DFT results

Formula & Symmetry & System & Theory & Remark & Result \\
\hline
TiPdGe & #189 & - & DFT (LDA) & doubtful: it includes the strain energy of another functional's geometry & ΔEf -0.7 eV atom⁻¹ \\
Sn3Ge3Se4Te2 & Cm & Bi substituting for Te (next to 4 Ge and 2 Sn), 1 in 6 & DFT-r2SCAN & doubtful & ΔE_sub 1.1 eV \\
Cd2SiGeO6 & #146 & - & DFT-r2SCAN & - & ΔEf -1.9 eV atom⁻¹ \\
Cu2SnTe3 & #8 & Se_Te (next to 3 Cu and 1 Sn), 1 in 15 & DFT-HSE06 & - & ΔE_sub -0.2 eV \\
LaAuO & P4/nmm & (101) surface, 10.6 Å film & DFT-HSE06 & - & surface energy per unit area 0.6 J/m² \\
Ti2BiSb & #4 & - & HSE12s & - & theoretical band gap 0.0 eV \\
Cu3Au-type MgPt3 & - & (111) slab, 9.0 Å film & SCAN+rVV10 & doubtful & density of states within about 0.2 eV of the Fermi energy 0.835 states/eV per atom \\
Pt7SnSb2 & I4/mmm & (100) surface, 7.9 Å film & HSEsol & - & density of states within about 0.2 eV of the Fermi energy 0.332 states/eV per atom \\
Pd2Ni & #139 & - & DFT-r2SCAN & - & total magnetic moment per atom 0.6 Bohr magnetons per atom \\
CsRbCdPb & #40 & - & DFT-r2SCAN & - & theoretical band gap 0.5 eV \\
Sb2Se2Te & #160 & S_Se (6-fold site), 1 in 14 & optB88-vdW & - & ΔE_sub -0.2 eV \\
GaAl5 & #187 & (11-20) slab, 8.5 Å film & DFT-HSE06 & - & vacuum work function 4.0 eV \\
Ba3Sr2CaPd3Ag3 & C2 & - & DFT-PBEsol & - & density of states within about 0.4 eV of the Fermi energy 0.510 states/eV per atom; Voigt–Reuss–Hill shear modulus 16.00 GPa; VRH-averaged elastic modulus E 41.59 GPa; highest Γ-point phonon frequency of the simulation cell 160.4 cm-1; mixing enthalpy with respect to Amm2 BaSrPdAg and Amm2 BaCaPdAg 1.221 meV per atom; Hill-averaged Poisson ratio 0.299 \\
MgZnGe3O8 & Cm & neutral Ge vacancy (site 1 of 2), 26-atom cell & r2SCAN+rVV10 & - & net spin magnetisation per cell 4 Bohr magnetons; maximum local spin moment 0.637 Bohr magnetons \\
InGaTe2 & - & sheet & HSE03 & - & theoretical width of the largest electronic gap close to EF 1.867 eV; theoretical highest occupied to lowest unoccupied eigenvalue gap 1.867 eV \\
Ir4PtAl5 & #123 & (110) slab, 6.2 Å film & DFT-r2SCAN & - & vacuum work function 5.1 eV \\